Computed values

crystal; space group; functional; result
La2AuSi; Amm2; DFT (PBEsol); "electronic density of states near the Fermi level (within about 0.2 eV) 0.945 states/eV per atom; mean Fermi velocity ⟨vF⟩ 2.479 10⁵ m/s; Voigt–Reuss–Hill shear modulus 25.14 GPa; Hill-averaged Young's modulus 66.84 GPa; isotropically averaged Drude plasma energy 2.980 eV; directionally averaged resistivity–mean free path product 17.15 10⁻¹⁶ Ω m²"
V5Au; Cmmm; DFT-LDA; electronic density of states near the Fermi level (within about 0.2 eV) 0.970 states/eV per atom